Computed values

Formula; Symmetry; System; Theory; Result
Ga4CaO7; C2/c; (111) surface plane, top layer O, then Ca, Ga and O; r2SCAN meta-GGA; surface formation energy 1.11 J/m²
PdBaTeO6; P312; F-on-O substitution (FO), chemical potential limit: equilibrium with host decomposition phases; r²SCAN with HSE06 band edges; "E_f(q = +1, E_F = E_VBM) -0.79 eV; E_f(q = 0, E_F = E_VBM) 1.03 eV; E_f(q = -1, E_F = E_VBM) 3.98 eV"